Calculated properties

GFN1-xTB (tight binding) predicts that ordered Sn0.5Ge0.5 (Imm2, no. 44) (strained +2.25% in shear between [010] and [100]) has an energy relative to the unstrained cell of 0.921 meV/atom and a shear stress of 0.463 GPa. HSE06 predicts that Ni2PbO4 (Fd-3m) (remark: doubtful) has a calculated band gap of 0.8 eV. PET-MAD-S 1.6 (machine-learned potential) gives Li2RaGeSe4 (I-42m, no. 121) (under biaxial strain of -1.6% in the (001) plane) a volume of 27 Å³ per atom. r²SCAN predicts that Lu2SnN (R-3m, no. 166) has a density of states within about 0.2 eV of the Fermi level of 0.237 states/eV per atom, a mean Fermi velocity of 6.669 10⁵ m/s, a Drude plasma energy (mean over directions) of 4.162 eV, a Drude plasma energy (in the basal plane) of 4.830 eV, a resistivity times mean free path, ρλ (mean over directions) of 21.43 10⁻¹⁶ Ω m² and a resistivity times mean free path, ρλ (in the basal plane) of 16.39 10⁻¹⁶ Ω m².